[PET-OMAD-S (machine-learned potential)] Mg2GeSiN4 (Pmn21): enthalpy of formation = -1.0 eV/atom
[r2SCAN+D3(BJ)] Cd3In2O6 (R3m): enthalpy of formation = -1.5 eV/atom
[rMS-RPBEl] Pt3Pd5Mo4 (C2, #5) (remark: doubtful: it includes the strain energy of another functional's geometry): enthalpy of formation = -0.3 eV/atom
[GGA-PBEsol] PtTa (Cmcm, #63): enthalpy of formation = -0.6 eV/atom
[BEEF-vdW] Hf6Nb6Sn3Si (R-3) (remark: doubtful: it includes the strain energy of another functional's geometry): enthalpy of formation = -0.2 eV/atom
[SevenNet-0 (machine-learned potential)] Ti4Pb2O9Cl2 (C2/m, #12): enthalpy of formation = -2.5 eV/atom
[GGA-PBEsol] CoFe3Mn6Ge6 (P312, #149): enthalpy of formation = -0.1 eV/atom
[LDA] Al2Ni (C2/m, #12) (remark: doubtful: it includes the strain energy of another functional's geometry): enthalpy of formation = -0.3 eV/atom